Simulation summary

Crystal  System  Method  Remark  Result
silicon-rich a-SiN:H ([H] = 13 at.%, cell composition Si52N56H16)  reaction Si-N + HF → Si-F + H-N of one molecule with one Si-N bond, bond with the minimum transition-state energy among those sampled  r2SCAN on r2SCAN+rVV10 geometries  barely checked against measurements; the glass is a bond-switching model; probably about 0.2 eV too low, to judge by coupled cluster on molecules; the molecule may have easier ways to react; the attacked bond doesn't fully break  activation energy E_a from the lowest-energy pre-reaction state at the bond 0.43 eV
OH/H-terminated GaAs(110), with one OH per surface Ga and one H per surface As  reaction O-H* + SiMe3(NMe2) → O-SiMe3* + HNMe2 (first ligand exchange), 1.35 nm² surface cell  RPBE//r2SCAN+rVV10  r2SCAN+rVV10 missed its lab check on barriers  E_a from the adsorbed state 1.04 eV; apparent barrier referenced to separated reactants 1.26 eV; E_b,rev referenced to the adsorbed products 1.58 eV; energetic span δE, max(E_j − E_i) with state j after state i, desorption included 1.26 eV
Mo(110) with 8.0 F per nm² on its terrace  etch step *MoF4 + *F → MoF5(g) (the Mo is an adatom, and takes F from the terrace), 1.12 nm² cell  RPBE//r2SCAN+rVV10  not checked against measurements; a higher saddle may lie on the way  activation barrier 0.47 eV
Cl-covered Si(001)-(2×1) whose reaction site has one C atom directly underneath  reaction SiCl2(g) + Cl* → SiCl3* (insertion in a surface bond) at a surface Si atom, 2.36 nm² surface cell  rev-vdW-DF2//r2SCAN+rVV10  not checked against measurements  E_a from the adsorbed state 0.33 eV; apparent barrier referenced to separated reactants 0.04 eV; reverse activation energy 1.09 eV; overall kinetic barrier (largest cumulative energy climb between any state and a later one) 0.33 eV
clean Si(001)-2×1  reaction SiHCl3(g) → SiHCl2* + Cl* (dissociative adsorption; the two halves go to the two atoms of one dimer) at whichever two nearby dimer atoms give the lowest path (bare Si and bare Si), 2.36 nm² cell  HSE06-D3(BJ)//r2SCAN+rVV10  r2SCAN+rVV10 missed its lab check on barriers; a barrierless path may exist  E_a from the adsorbed state 0.10 eV; apparent barrier referenced to separated reactants -0.44 eV; reverse activation energy 2.21 eV; overall kinetic barrier (largest cumulative energy climb between any state and a later one) 0.10 eV
α-cristobalite SiO2(101) with 4.9 single silanols per nm²  reaction O-Sn(NMe2)3* + NH2 → O-Sn(NMe2)2(NMeCH2)* + NH3 (hydrogen abstraction by a radical; following O-H* + Sn(NMe2)4 → O-Sn(NMe2)3* + HNMe2; the grafted Sn is bonded to one O of the surface), 1.63 nm² cell  HSE06-D3(BJ)//r2SCAN+rVV10  not checked against measurements; a lower path may exist; depends on whether the radical takes a hydrogen bond  E_a from the adsorbed state 0.02 eV; apparent barrier referenced to separated reactants -0.08 eV; E_b,rev referenced to the adsorbed products 1.23 eV; energetic span δE, max(E_j − E_i) with state j after state i, desorption included 0.49 eV
a-InGaZnO4, surface OH number density = 6.9 per nm²  etch step HF(g) → F (on 1 Ga) + H (on 1 O) (HF splitting its H-F bond, starting over Ga and O), 1.16 nm² surface cell  HSE06-D3(BJ)//r2SCAN+rVV10  not checked against measurements; one patch of a glass that a learned potential made; the surface is metastable, as it has a lower form  E_a from the adsorbed state 0.40 eV; energy of the TS referenced to the separated reactants -0.39 eV; reverse activation energy 0.39 eV
Ge(111):Cl (1 Cl per top Ge)  etch step (*Ge)3GeCl + H2O(g) → (*Ge)2GeCl(OH) + *GeH (H2O breaking the Ge-Ge back bond), 1.25 nm² surface cell  HSE06-D3(BJ)//r2SCAN+rVV10  r2SCAN+rVV10 missed its lab check on barriers  E_a (from the adsorbed state) 2.43 eV; ΔE‡ measured from the separated reactants 2.30 eV; reverse activation energy 1.09 eV; E_a,overall (largest value of later-state energy minus earlier-state energy) 2.43 eV
non-crystalline Ta2O5 with 4.7 surface OH groups per square nanometer  reaction O-[C3H9Si]* + Ru(EtCp)2 → O-Ru(EtCp)* + [C3H9Si]EtCp (Ru(EtCp)2 = bis(ethylcyclopentadienyl)ruthenium) at a full inhibitor layer of (dimethylamino)trimethylsilane (bound by SiMe3(NMe2) + H* → SiC3H9* + C2H7N; 3.9 per nm²), less one molecule per cell,, 1.27 nm² supercell  HSE06-D3(BJ)//r2SCAN+rVV10  not checked against measurements; a higher saddle may lie on the way; crowded by its periodic images; from a constrained structure, not a true saddle; one patch of a glass that a learned potential made; the slab has a lower form  activation barrier relative to the adsorbed state 3.21 eV
hydroxylated α-Al2O3(0001), with 15.3 bridging OH per nm²  reaction O-MoF5* + H2O → O-MoF4(OH)* + HF (co-reactant's ligand exchange; following O-H* + MoF6 → O-MoF5* + HF; the grafted Mo is bonded to one O of the surface), 1.37 nm² cell  r2SCAN+rVV10  this method missed its lab check on barriers; the saddle may be that of another motion  E_a from the adsorbed state 0.63 eV; apparent barrier referenced to separated reactants -0.08 eV; E_b,rev referenced to the adsorbed products 0.58 eV
amorphous Si3N4, surface groups: 4.3 NH2/nm² + 4.3 NH/nm²  reaction N-H* + Hf(OtBu)4 → N-Hf(OtBu)3* + tBuOH (Hf(OtBu)4 = tetrakis(tert-butoxo)hafnium), 2.33 nm² supercell  optB88-vdW//r2SCAN+rVV10  r2SCAN+rVV10 missed its lab check on barriers; its edge-sharing tetrahedra may be unusually reactive; one patch of a glass that a learned potential made; the slab has a lower form  activation barrier relative to the adsorbed state 0.52 eV; transition-state energy referenced to the reactants at infinite separation -1.12 eV
a-Y2Si2O7  reaction Si-O + H2O → Si-OH + H-O of one molecule with one Si-O bond, avg. over 2 typical bond sites  PBE0-D3(BJ) on r2SCAN+rVV10 geometries  barely checked against measurements; a learned potential made the glass; probably about 0.2 eV too low, to judge by coupled cluster on molecules; the search is unsure in glasses with a metal; many such bonds gave no path; the molecule may have easier ways to react; includes the molecule's move from another atom, where it may react more easily; at some sites a higher saddle may lie on the way  activation energy E_a from the lowest-energy pre-reaction state at the bond 1.03 eV